{"formula": "clean (110) facet of rutile-structured SnO2", "case": "reaction Sn* + GeCl4(g) → [1 Ge in Sn's place]* + SnCl4(g) at a top Sn atom (originally bonded to 5 O), surface area of 1.29 nm² per cell", "xc": "rev-vdW-DF2//r2SCAN+rVV10", "remark": "not checked against measurements; sensitive to the slab's thickness", "calculated reaction energy of the conversion reaction [eV]": 0.05}
{"formula": "adsorbate-free CaO(100)", "case": "reaction Ca* + TiF4(g) → [1 Ti in Ca's place, with 2 F adsorbed]* + CaF2(g) at a top Ca atom (originally bonded to 5 O), surface area of 1.37 nm² per cell", "xc": "ωB97M-V//r2SCAN+rVV10", "remark": "not checked against measurements", "calculated reaction energy of the conversion reaction [eV]": -0.05}
{"formula": "adsorbate-free NiO(100)", "case": "reaction Ni* + GaCl3(g) → [1 Ga in Ni's place, with 1 Cl adsorbed]* + NiCl2(g) at a top Ni atom (originally bonded to 5 O), surface area of 1.38 nm² per cell", "xc": "r2SCAN+rVV10", "remark": "not checked against measurements", "calculated reaction energy of the conversion reaction [eV]": 0.01}
{"formula": "(111)-oriented bixbyite Sc2O3 with a clean surface", "case": "reaction Sc* + TaCl5(g) → [1 Ta in Sc's place, with 2 Cl adsorbed]* + ScCl3(g) at a top Sc atom (originally bonded to 5 O), surface area of 1.67 nm² per cell", "xc": "r2SCAN+rVV10", "remark": "not checked against measurements", "calculated reaction energy of the conversion reaction [eV]": -3.46}